r2SCAN gives cesium cadmium phosphate (space group P2_1) (remark: signs depend on the cell's orientation) a linear electrooptic coefficient r52 (ionic term) of 0.58 pm/V, a linear electrooptic coefficient r41 (ionic term) of 0.46 pm/V, a linear electrooptic coefficient r61 (ionic term) of -0.27 pm/V, a linear electrooptic coefficient r22 (ionic term) of -0.10 pm/V, a linear electrooptic coefficient r43 (ionic term) of -0.28 pm/V and a linear electrooptic coefficient r63 (ionic term) of -0.10 pm/V.